Li2VOF4 (space group Cc, monoclinic) by r2SCAN+U => Curie temperature 2.4 K, TMF 8.1 K, θCW 8.1 K, bandwidth of the spin-wave dispersion 8.2 meV, magnon stiffness constant D 3.7 meV Å², exchange stiffness coefficient 0.02 pJ/m
Ni6CuZn5 (space group Immm, orthorhombic) by r2SCAN => 3d-projected electron count per Ni site in the occupied bands 9.1, occupied Ni 3d band center relative to the Fermi level -1.65 eV, 3d-projected electron count per Cu site in the occupied bands 9.8, occupied Cu 3d band center relative to the Fermi level -2.93 eV, 3d-projected electron count per Zn site in the occupied bands 10, occupied Zn 3d band center relative to the Fermi level -7.35 eV